formula  space group  theory  result
Er3Pd8Sb4  Fm-3m  DFT-r2SCAN  Er 5d electron count per atom (filled states) 2.1; normalized first moment of the occupied Er 5d projected density of states about E_F -2.90 eV; Pd 4d electron count per atom (filled states) 9.4; normalized first moment of the occupied Pd 4d projected density of states about E_F -3.21 eV; Sb 5s electron count per atom (filled states) 1.5; normalized first moment of the occupied Sb 5s projected density of states about E_F -10.46 eV
Pt2Pd2NiFe4  C2/m, No. 12  DFT-r2SCAN  Pt 5d electron count per atom (filled states) 9.1; normalized first moment of the occupied Pt 5d projected density of states about E_F -3.83 eV
Co3Mn  I4/mmm, No. 139  DFT-r2SCAN  Mn 3d electron count per atom (filled states) 5.7; normalized first moment of the occupied Mn 3d projected density of states about E_F -2.50 eV; Co 3d electron count per atom (filled states) 7.8; normalized first moment of the occupied Co 3d projected density of states about E_F -2.67 eV
Ga2Ru2CaC  P4/mmm, No. 123  DFT-r2SCAN  Ru 4d electron count per atom (filled states) 7.2; normalized first moment of the occupied Ru 4d projected density of states about E_F -2.95 eV; Ga 4s electron count per atom (filled states) 1.2; normalized first moment of the occupied Ga 4s projected density of states about E_F -7.21 eV; Ga 4p electron count per atom (filled states) 2.3; normalized first moment of the occupied Ga 4p projected density of states about E_F -3.16 eV
Rh9Y4Si5  R-3m, No. 166  DFT-r2SCAN  Y 4d electron count per atom (filled states) 2.0; normalized first moment of the occupied Y 4d projected density of states about E_F -2.65 eV; Rh 4d electron count per atom (filled states) 8.4; normalized first moment of the occupied Rh 4d projected density of states about E_F -3.01 eV; Si 3p electron count per atom (filled states) 2.7; normalized first moment of the occupied Si 3p projected density of states about E_F -4.23 eV
AgCs4Br2Cl  P2/m, No. 10  r²SCAN+rVV10  Cs 5p electron count per atom (filled states) 6.0; occupied Cs 5p band center relative to the valence band maximum -8.63 eV; Ag 4d electron count per atom (filled states) 10; occupied Ag 4d band center relative to the valence band maximum -2.94 eV; Br 4p electron count per atom (filled states) 5.8; occupied Br 4p band center relative to the valence band maximum -2.63 eV
C20H28N2O4  P-1, No. 2  r²SCAN+rVV10  N 2p electron count per atom (filled states) 4.0; occupied N 2p band center relative to the valence band maximum -7.27 eV
Pu3CuCs2O12  P-1, No. 2  r²SCAN+U  Cs 5p electron count per atom (filled states) 5.9; occupied Cs 5p band center relative to the valence band maximum -7.13 eV; Cu 3d electron count per atom (filled states) 9.1; occupied Cu 3d band center relative to the valence band maximum -2.29 eV; Pu 6d electron count per atom (filled states) 1.6; occupied Pu 6d band center relative to the valence band maximum -3.91 eV
Ru2GaSr6O12  C2/m, No. 12  DFT-r2SCAN  Ga 4s electron count per atom (filled states) 0.5; normalized first moment of the occupied Ga 4s projected density of states about E_F -7.79 eV; Ga 4p electron count per atom (filled states) 0.7; normalized first moment of the occupied Ga 4p projected density of states about E_F -5.45 eV; Ru 4d electron count per atom (filled states) 5.7; normalized first moment of the occupied Ru 4d projected density of states about E_F -4.82 eV
SnAl3Pt4La2  P-4m2, No. 115  DFT-r2SCAN  Al 3p electron count per atom (filled states) 2.1; normalized first moment of the occupied Al 3p projected density of states about E_F -3.25 eV; Sn 5s electron count per atom (filled states) 1.3; normalized first moment of the occupied Sn 5s projected density of states about E_F -8.02 eV; Sn 5p electron count per atom (filled states) 2.7; normalized first moment of the occupied Sn 5p projected density of states about E_F -3.49 eV
MnF2  Pbcn, No. 60  r²SCAN+U  Mn 3d electron count per atom (filled states) 5.1; occupied Mn 3d band center relative to the valence band maximum -1.68 eV; F 2p electron count per atom (filled states) 5.8; occupied F 2p band center relative to the valence band maximum -4.49 eV
HfY2K2Te6  C2/m, No. 12  r²SCAN+rVV10  K 3p electron count per atom (filled states) 6.0; occupied K 3p band center relative to the valence band maximum -14.12 eV; Y 4d electron count per atom (filled states) 1.8; Hf 5d electron count per atom (filled states) 2.6; Te 5s electron count per atom (filled states) 1.7; occupied Te 5s band center relative to the valence band maximum -10.48 eV
BiSc3AsO  P2_1/m, No. 11  DFT-r2SCAN  Sc 3d electron count per atom (filled states) 1.7; normalized first moment of the occupied Sc 3d projected density of states about E_F -3.17 eV; Bi 6s electron count per atom (filled states) 1.7; normalized first moment of the occupied Bi 6s projected density of states about E_F -11.38 eV; Bi 6p electron count per atom (filled states) 4.1; normalized first moment of the occupied Bi 6p projected density of states about E_F -2.78 eV
RuTi2Zr  P4/mmm, No. 123  DFT-r2SCAN  Zr 4d electron count per atom (filled states) 3.4; normalized first moment of the occupied Zr 4d projected density of states about E_F -1.28 eV; Ti 3d electron count per atom (filled states) 2.8; normalized first moment of the occupied Ti 3d projected density of states about E_F -1.74 eV; Ru 4d electron count per atom (filled states) 7.4; normalized first moment of the occupied Ru 4d projected density of states about E_F -2.86 eV
C12H10B2N2O2  P2_1/c, No. 14  r²SCAN+rVV10  C 2p electron count per atom (filled states) 2.8; occupied C 2p band center relative to the valence band maximum -4.97 eV; H 1s electron count per atom (filled states) 0.6; occupied H 1s band center relative to the valence band maximum -6.34 eV; B 2p electron count per atom (filled states) 1.6; occupied B 2p band center relative to the valence band maximum -4.40 eV
Ca2YMg2  Cmmm  DFT-r2SCAN  Y 4d electron count per atom (filled states) 2.6; normalized first moment of the occupied Y 4d projected density of states about E_F -1.09 eV
Zr5Ru  P4/mmm  DFT-r2SCAN  Zr 4d electron count per atom (filled states) 3.1; normalized first moment of the occupied Zr 4d projected density of states about E_F -1.53 eV; Ru 4d electron count per atom (filled states) 7.4; normalized first moment of the occupied Ru 4d projected density of states about E_F -2.61 eV
C18H14Te  C2/c, No. 15  r²SCAN+rVV10  Te 5p electron count per atom (filled states) 3.6; occupied Te 5p band center relative to the valence band maximum -3.26 eV
InCdY  P6_3mc, No. 186  DFT-r2SCAN  In 5p electron count per atom (filled states) 3.0; normalized first moment of the occupied In 5p projected density of states about E_F -2.14 eV
RbK2HgF6  P21/c  DFT-r2SCAN  Rb 4p electron count per atom (filled states) 6.0; occupied Rb 4p band center relative to the valence band maximum -8.06 eV; K 3p electron count per atom (filled states) 6.0; occupied K 3p band center relative to the valence band maximum -10.66 eV; Hg 5d electron count per atom (filled states) 9.5; occupied Hg 5d band center relative to the valence band maximum -5.09 eV
Sr2Ni3CuSn4  P-4m2  DFT-r2SCAN  Ni 3d electron count per atom (filled states) 9.0; normalized first moment of the occupied Ni 3d projected density of states about E_F -1.64 eV; Cu 3d electron count per atom (filled states) 9.8; normalized first moment of the occupied Cu 3d projected density of states about E_F -3.24 eV; Sn 5s electron count per atom (filled states) 1.6; normalized first moment of the occupied Sn 5s projected density of states about E_F -7.55 eV
C8H5FO4  P2_1/m, No. 11  r²SCAN+rVV10  C 2p electron count per atom (filled states) 2.5; occupied C 2p band center relative to the valence band maximum -4.90 eV; H 1s electron count per atom (filled states) 0.6; occupied H 1s band center relative to the valence band maximum -6.30 eV; O 2p electron count per atom (filled states) 4.7; occupied O 2p band center relative to the valence band maximum -3.83 eV
Li2FrH3  Cmcm, No. 63  DFT-r2SCAN  H 1s electron count per atom (filled states) 1.6; occupied H 1s band center relative to the valence band maximum -0.72 eV
AgCo2Zr2  P4/mbm, No. 127  DFT-r2SCAN  Zr 4d electron count per atom (filled states) 3.2; normalized first moment of the occupied Zr 4d projected density of states about E_F -2.21 eV; Co 3d electron count per atom (filled states) 7.8; normalized first moment of the occupied Co 3d projected density of states about E_F -2.22 eV; Ag 4d electron count per atom (filled states) 9.7; normalized first moment of the occupied Ag 4d projected density of states about E_F -5.24 eV
SiSeS  Ima2  r²SCAN+rVV10  Si 3p electron count per atom (filled states) 2.2; Se 4p electron count per atom (filled states) 4.4; occupied Se 4p band center relative to the valence band maximum -2.23 eV; S 3p electron count per atom (filled states) 4.5; occupied S 3p band center relative to the valence band maximum -2.84 eV
C12H13BrO3  P21  r²SCAN+rVV10  C 2p electron count per atom (filled states) 2.7; occupied C 2p band center relative to the valence band maximum -4.56 eV; H 1s electron count per atom (filled states) 0.7; occupied H 1s band center relative to the valence band maximum -5.12 eV; O 2p electron count per atom (filled states) 4.5; occupied O 2p band center relative to the valence band maximum -3.20 eV
SnHfIr2  P6_3/mmc, No. 194  DFT-r2SCAN  Sn 5p electron count per atom (filled states) 2.7; normalized first moment of the occupied Sn 5p projected density of states about E_F -4.26 eV
BiNiBaAs  P4/nmm, No. 129  r²SCAN+rVV10  Bi 6p electron count per atom (filled states) 3.6; normalized first moment of the occupied Bi 6p projected density of states about E_F -2.29 eV; As 4s electron count per atom (filled states) 1.7; normalized first moment of the occupied As 4s projected density of states about E_F -11.25 eV; As 4p electron count per atom (filled states) 4.2; normalized first moment of the occupied As 4p projected density of states about E_F -3.40 eV
Ag4Au2Sn  C2/m  DFT-r2SCAN  Ag 4d electron count per atom (filled states) 9.9; normalized first moment of the occupied Ag 4d projected density of states about E_F -4.86 eV; Au 5d electron count per atom (filled states) 9.8; normalized first moment of the occupied Au 5d projected density of states about E_F -4.51 eV; Sn 5s electron count per atom (filled states) 1.6; normalized first moment of the occupied Sn 5s projected density of states about E_F -7.85 eV
Sn4Mg2La3  C2/m, No. 12  DFT-r2SCAN  La 5d electron count per atom (filled states) 2.2; normalized first moment of the occupied La 5d projected density of states about E_F -2.02 eV; La 4f electron count per atom (filled states) 0.1; normalized first moment of the occupied La 4f projected density of states about E_F -1.50 eV; Sn 5s electron count per atom (filled states) 1.4; normalized first moment of the occupied Sn 5s projected density of states about E_F -7.56 eV
312 MAX phase SnTi3C2  -  DFT-r2SCAN  Ti 3d electron count per atom (filled states) 2.8; normalized first moment of the occupied Ti 3d projected density of states about E_F -2.91 eV; Sn 5s electron count per atom (filled states) 1.4; normalized first moment of the occupied Sn 5s projected density of states about E_F -7.85 eV; Sn 5p electron count per atom (filled states) 2.9; C 2p electron count per atom (filled states) 3.4
Ag2ZrF6  C2/c  DFT-r2SCAN  Ag 4d electron count per atom (filled states) 10; occupied Ag 4d band center relative to the valence band maximum -0.69 eV; Zr 4d electron count per atom (filled states) 1.5; occupied Zr 4d band center relative to the valence band maximum -5.36 eV; F 2p electron count per atom (filled states) 5.6; occupied F 2p band center relative to the valence band maximum -4.06 eV